Computed values

monoclinic dinickel diphosphate (Ni2P2O7) in C2/m
functional: PBEsol+DMFT at 600 K
share of one kind of magnetic ion in the states at the poorer edge of the gap by DMFT: 82 %

MnN in F-43m
functional: r²SCAN+DMFT at 600 K
share of one kind of magnetic ion in the states at the poorer edge of the gap by DMFT: 0.00 %

triclinic Fe2GeO5 in P-1
functional: PBEsol+DMFT at 600 K
share of one kind of magnetic ion in the states at the poorer edge of the gap by DMFT: 41 %

orthorhombic O8V3Zn in Iba2
functional: r²SCAN+DMFT at 600 K
share of one kind of magnetic ion in the states at the poorer edge of the gap by DMFT: 20 %